The band of the Si-O stretch of OH bonded to Si (mixed with the antisymmetric Si-O stretch of OH bonded to Si; the higher in wavenumber of 2 such; 3 modes per cell) at the reacting site after the step O-H* + HfCl4 → O-HfCl3* + HCl on α-quartz SiO2(0001) with 9.7 geminal silanols per nm² (1.4 nm² cell) was studied in rev-vdW-DF2 (remark: not checked against measurements; the product may have lower forms), where its IR intensity per cell with the field normal to the surface equals 49 km/mol.